Simulation summary

GGA-PBEsol run on Ti2NbNi3Cu3Al3 (Imm2), at 20 GPa finished: density of states within about 0.4 eV of the Fermi level = 0.342 states/eV per atom
PET-MAD-S 1.6 (machine-learned potential) run on tetragonal LaCo2B2 (I4/mmm), uniaxial ε_[001] = +3%, ε⊥ = 0 finished: energy relative to the unstrained cell = 7.627 meV/atom, uniaxial stress, positive in tension = 6.029 GPa